{"compound": "F6SnZr", "space_group": "No. 67", "method": "HSE", "calculated bandgap energy [eV]": 5.34}
{"compound": "luzonite-type In0.25Ga0.75P", "space_group": "No. 215", "method": "DD-RSH-CAM with spin-orbit coupling", "calculated bandgap energy [eV]": 2.11}
{"compound": "Mg3MoN4", "space_group": "No. 31", "method": "Slack's formula on r2SCAN's elastic constants", "κ_L (Slack, 300 K) [W/(m K)]": 6.4}
{"compound": "AuCd3", "space_group": "No. 221", "system": "(211)-oriented surface", "method": "r²SCAN", "γ_surf [J/m2]": 0.51}
{"compound": "NdScO3", "space_group": "Pnma", "method": "r2SCAN with the gap of HSE06, with independent particles", "extinction coefficient k of the film at 193 nm": 0.12, "n_film(193 nm)": 2.86}
{"compound": "N4PuSr3", "space_group": "No. 42", "method": "HSE06 with independent particles", "electronic dielectric constant ε_∞ (HSE06, IPA)": 6.18, "α_HSE06(248 nm) [per μm]": 53.25}
{"compound": "CrFeO6Te", "space_group": "No. 102", "method": "r2SCAN+U", "volumetric mass density [g/cm^3]": 5.76, "decomposition energy ΔE_d (compound minus competing phases) [meV per atom]": 2}
{"compound": "AcVO4", "space_group": "I41/amd", "system": "(310) surface", "method": "r2SCAN+rVV10", "γ_surf [J/m2]": 0.77}
{"compound": "K2InSb", "space_group": "Cmcm", "method": "r²SCAN", "mean atomic volume [Å³ per atom]": 36.3}
{"compound": "Fe13Ge2", "space_group": "No. 12", "method": "r²SCAN", "rigidity modulus [GPa]": 68, "E [GPa]": 179}
{"compound": "MgHg2Te3", "space_group": "Cc", "system": "temperature: 300, mass of: Hg, mass: 65.4", "method": "Boltzmann equation in r2SCAN+rVV10, with Hg's mass set to 65.4", "Γ_4ph/Γ_total of heat-carrying phonons at 300 K (r2SCAN, BTE, mass of one element changed) [%]": 38.5, "mean free path above which phonons carry half of the heat at 300 K (Boltzmann transport equation, r²SCAN, altered mass for one element) [nm]": 15.9, "lattice thermal conductivity along the a axis at 300 K from the Boltzmann transport equation in r2SCAN with the atomic mass of one element changed [W/(m K)]": 0.80, "κ_L along b at 300 K (r2SCAN, phonon BTE, modified mass for one element) [W/(m K)]": 0.75, "c-axis lattice thermal conductivity at 300 K from the Boltzmann transport equation in r2SCAN with the atomic mass of one element altered [W/(m K)]": 0.82}
{"compound": "TiGe2", "space_group": "Cmcm", "system": "(131) surface", "method": "r²SCAN", "γ_surf [J/m2]": 1.11}